6-atom Al cluster on bare C54 TiSi<sub>2</sub>, (001) face, most stable 3D or vertical isomer / r2SCAN+rVV10 (remark: the thin slab distorts; the surface is metastable, as it has a lower form) / minimum Al-Al interatomic distance in the cluster 2.60 Å / nearest-neighbor distance to a surface Si atom 2.45 Å / q<sub>B</sub>(cluster) 2.68 e / cluster-projected net spin moment, Hirshfeld scheme 0.0 μB / energy to detach the cluster from the support with its shape held frozen (positive if bound) 11.37 eV